DFT results

## Cu2AlInO4 (space group #166)
CAM-B3LYP results
lowest optical phonon at the zone centre (negative if imaginary): 29.74 cm⁻¹